Calculated properties

With PBE, we obtain for Be15Zr6Co8 (Fm-3m) a unit cell dimension a of 10.99 Å. Experimentally, Be15Zr6Co8 (Fm-3m) has a = 11.1 Å (G phase, Mg6Cu16Si7 type).
Calculations on InScN2 (R3m) with PBE yield an effective mass of electrons of 0.21 m₀.
Calculations on Al4SbAs3 (P-43m, no. 215) with PBEsol yield a formation energy from the elements of -0.33 eV/atom.
With PBEsol, we obtain for AgCuSe (Cmcm) (remark: without LO-TO splitting) a highest phonon wavenumber at q = 0 (without LO–TO splitting) of 231 cm⁻¹.
With PBE, we obtain for hexagonal lanthanum trichloride a V/N of 27.4 Å3/atom.
With r2SCAN, we obtain for a 2D slab of barium bismuth telluride (BaBi2Te4) a unit cell dimension a of 4.552 Å, a ⟨d_NN⟩ of 3.205 Å and an out-of-plane distance between the outermost atoms of 11.74 Å.
Calculations on Ag5CuIn2 (Pm) with PBEsol yield a D(E) averaged from about 0.2 eV below to about 0.2 eV above E_F of 0.317 states/eV per atom.
Calculations on ZrSiC2 (P3m1, no. 156) with PBE yield a hole effective mass (harmonic mean over directions) of 0.720 m₀.